At the r2SCAN level, Ti2Sn(001) surface (I4/mmm) (slab thickness = 4.5 Å) shows a mean distance to the nearest neighbour of 2.660 Å, a distance between the film's outermost nuclei of 2.602 Å and a shortest distance between two atoms of 2.602 Å.

According to PBEsol, YScCS (P63mc) has a density of states within about 0.4 eV of the Fermi level of 0.121 states/eV per atom.

At the LDA level, the neutral scandium self-interstitial in Sc3IrO7 (C2221) (44 atoms/cell) (remark: not the ground state) shows a density of states within about 0.4 eV of the Fermi level of 0.382 states/eV per atom, a spin polarisation near the Fermi level of -28.62 %, a net spin moment of the cell of 4.605 μB and a largest spin moment on one atom of 0.799 μB.

At the PBEsol level, Rb2AgNbSe4(100) surface (Fddd) (slab thickness = 6.0 Å) shows a surface energy of 0.9 J/m2.